DFT results

* Ra2SeF2 (space group I4/mmm, #139): GGA-PBEsol maximum zone-centre phonon frequency ω_max of the modelled cell 281.5 cm-1
* SrLaF5 (space group C2/c, #15): HSE maximum zone-centre phonon frequency ω_max of the modelled cell 424.9 cm-1
* CdSnS2 (space group Pmc21, #26), lattice fixed to that of PbSnS2: r2SCAN+rVV10 maximum zone-centre phonon frequency ω_max of the modelled cell 279.9 cm-1
* SiGe3S8 (space group I-42m, #121): DFT-LDA maximum zone-centre phonon frequency ω_max of the modelled cell 585.9 cm-1, formation energy referenced to the P42/nmc phases of GeS2 and SiS2 -0.142 meV per atom
* LiCuGa2S4 (space group I-4): SevenNet-0 (machine-learned potential) maximum zone-centre phonon frequency ω_max of the modelled cell 352.3 cm-1
* KRbSnCl6 (space group P3m1, #156): GGA-PBEsol maximum zone-centre phonon frequency ω_max of the modelled cell 298.8 cm-1
* Ga3AlP2As2 (space group Cm, #8): r²SCAN maximum zone-centre phonon frequency ω_max of the modelled cell 432.4 cm-1
* bismuth selenobromide (space group P21/m, #11): DFT-LDA maximum zone-centre phonon frequency ω_max of the modelled cell 183.6 cm-1